Calculated properties

With r²SCAN, we obtain for wurtzite-stannite Cu2ZnGeS4 [Pmn21] an electronic permittivity by r2SCAN of 7.74. When Cu2ZnGeS4 (phase not stated) is measured, the electronic permittivity is 6.3 (Sellmeier extrapolation to infinite wavelength, spectroscopic ellipsometry). Calculations on ordered CdSe0.2S0.8 [Cmc21] with r²SCAN yield an electronic permittivity by r2SCAN of 5.59. Calculations on a (102) slab of AgCu2SbTe4 [I-42m] with r²SCAN+rVV10 yield a work function of 5.20 eV. With r²SCAN+rVV10, we obtain for Hf2Se3 [Cc] a shear modulus of 49 GPa and a Young's modulus of 122 GPa. Calculations on MgHgSn2P4 [I-4] with QSGW with the vertex yield a band gap by QSGW with the vertex of 1.37 eV and a least direct gap by QSGW with the vertex of 1.37 eV. With r²SCAN, we obtain for the (111) surface of Sc2V3O8 [C2/m] a surface energy of 1.29 J/m². With r²SCAN, we obtain for the (100) surface of SrZrO3 [Cmcm] a surface energy of 1.25 J/m². With HSE06, we obtain for cubic perovskite RbPaO3 a computed least direct gap of 5.23 eV and a computed band gap with spin-orbit coupling of 4.23 eV. With RPBE, we obtain for the (010) surface of In3SbTe2 [Immm] a surface energy of 0.13 J/m². Calculations on a (100) slab of BaPd5As2 [Immm] with RPBE yield a work function of 3.72 eV. Calculations on GaGeO3 [P-31m] with G₀W₀@r²SCAN (with r²SCAN's spin-orbit coupling added) yield a computed least direct gap by G0W0 with spin-orbit coupling of 4.75 eV and a computed excess of the least direct gap over the band gap by G0W0 with spin-orbit coupling of 0.08 eV. Calculations on Ba2ZnP2 [Ibam] with G₀W₀@r²SCAN (with r²SCAN's spin-orbit coupling added) yield a computed least direct gap by G0W0 with spin-orbit coupling of 1.55 eV and a computed excess of the least direct gap over the band gap by G0W0 with spin-orbit coupling of 0.13 eV. Calculations on ScHf3N2 [P63/mmc] with r²SCAN yield a volume of 15.5 Å³ per atom. Calculations on HfTe [P4/nmm] with r²SCAN+rVV10 yield an exfoliation energy of 32.0 meV/Å² and an exfoliation energy without the dispersion term of 10.03 meV/Å². Calculations on Ta2NbPd3 [Pmma] with r²SCAN yield a magnetic moment of 0.00 μB per atom. Calculations on a (110) slab of HfZr4O [C2/c] with r²SCAN+rVV10 yield a surface energy of 2.23 J/m².